1. amorphous InGaZnO4 (cooled at 270 K/ps), O atom (bonded to 3 In and 1 Zn; 2.56 Å from the defect) at an O vacancy holding two H (charge +2; as one H on metal and a hydroxyl; the missing O was bonded to 1 In, 1 Ga and 2 Zn; nearest metals Ga at 1.8 Å, Zn at 2.1 Å, In at 2.3 Å, Zn at 2.5 Å and Zn at 3.3 Å): HSE06 on r2SCAN geometries (remark: such values missed their lab check; a learned potential made the glass) quadrupole coupling C_Q of ¹⁷O 2.04 MHz